First-principles data

- CdAl2Se2Te2 (space group C2), +3% biaxial strain in the (001) plane: PW91 hole conductivity effective mass (directional harmonic mean) 0.334 m_e
- SiPCl (space group P1, No. 1): PBE+D3(BJ) (remark: doubtful: it relaxed to a cell whose proportions differ from the given one's by over 8%) hole conductivity effective mass (directional harmonic mean) 0.359 m_e
- YAlGa₂N₄ (space group Pm, No. 6): r2SCAN+D3(BJ) hole conductivity effective mass (directional harmonic mean) 2.748 m_e
- rutile MgF₂: r²SCAN hole conductivity effective mass (directional harmonic mean) 3.088 m_e
- CaAl₂ZrO₆ (space group P4/mmm, No. 123): SCAN hole conductivity effective mass (directional harmonic mean) 0.790 m_e
- Pb₂SnTiO₆ (space group P4mm, No. 99): GGA-PBE hole conductivity effective mass (directional harmonic mean) 0.567 m_e
- RbBiO₂ (space group R-3m, No. 166): SCAN hole conductivity effective mass (directional harmonic mean) 1.818 m_e
- LaYLu₂O₆ (space group Pm, No. 6), uniaxially strained by +2% along [100], zero transverse strain: revTPSS hole conductivity effective mass (directional harmonic mean) 0.973 m_e, strain-induced change in total energy -7.741 meV/atom, σ (uniaxial, tension positive) 3.580 GPa
- Ga₅AlP₃As₃ (space group Pmm2, No. 25), uniaxially strained by +2% along [001], zero transverse strain: GGA-PBEsol hole conductivity effective mass (directional harmonic mean) 0.158 m_e, strain-induced change in total energy 2.940 meV/atom, σ (uniaxial, tension positive) 2.360 GPa
- Zn₂SnGeO₆ (space group R3, No. 146), (0001)-plane biaxial strain: +1.6%: vdW-DF-cx hole conductivity effective mass (directional harmonic mean) 3.364 m_e
- MgBi₂TiO₆ (space group R3, No. 146), (0001)-plane biaxial strain: -1.6%: DFT-LDA (remark: doubtful) hole conductivity effective mass (directional harmonic mean) 2.276 m_e
- Ca₂HfZrO₆ (space group P4/mmm, No. 123): GGA-PBEsol (remark: doubtful) hole conductivity effective mass (directional harmonic mean) 1.267 m_e
- InSc3O6 (space group Cm): GGA-PBE hole conductivity effective mass (directional harmonic mean) 2.634 m_e
- cubic AlLaO3 (space group Pm-3m), +2% uniaxial strain along [110]: GGA-PBEsol (remark: doubtful) hole conductivity effective mass (directional harmonic mean) 0.917 m_e
- SnGeTe₂, 2D slab, in-plane ε_xx = ε_yy = +1%: GLLB-SC hole conductivity effective mass (directional harmonic mean) 0.112 m_e
- Pb2ZrSnO6 (space group P4mm): r²SCAN hole conductivity effective mass (directional harmonic mean) 1.030 m_e